Computed values

Crystal  Case  Functional  Remark  Change in the mean binding-energy difference O 1s minus Ga 2p relative to crystalline β-Ga<sub>2</sub>O<sub>3</sub>, mean over 8 quenched samples [eV]  Relative chemical shift of the mean O 1s binding energy with respect to Ga 2p, vs. crystalline β-Ga<sub>2</sub>O<sub>3</sub>, lowest of 8 quenched samples [eV]  Change in mean BE difference (O 1s minus Ga 2p) relative to crystalline β-Ga<sub>2</sub>O<sub>3</sub>, upper extreme of 8 quenched samples [eV]  1σ of Δ⟨E<sub>B</sub>(O 1s) − E<sub>B</sub>(Ga 2p)⟩ over 8 quenched samples [eV]  Average over 8 quenched samples of the change in the mean O 1s less Zn 2p binding-energy difference relative to crystalline ZnO [eV]  Change in mean BE difference (O 1s minus Zn 2p) relative to crystalline ZnO, lower extreme of 8 quenched samples [eV]
amorphous gallium zinc oxide with an atomic Ga:Zn ratio of 5:1  defect-free  LAK ΔSCF on r2SCAN geometries  such values missed their lab check; a learned potential made the glass  -0.07  -0.13  -0.01  0.05  0.00  -0.18